Calculated properties

trigonal HfWCN (space group P3m1) by r²SCAN → DOS within ~0.4 eV of EF 0.372 states/eV per atom
post-perovskite CaIrO3, fluorine substitutional on oxygen (FO) (5-fold site), 1 out of 18 by vdW-DF-cx → DOS within ~0.4 eV of EF 0.475 states/eV per atom, spin polarization ratio near the Fermi energy -5.75 %, total spin magnetic moment of the cell 2.132 Bohr magnetons, maximum local spin moment 0.245 Bohr magnetons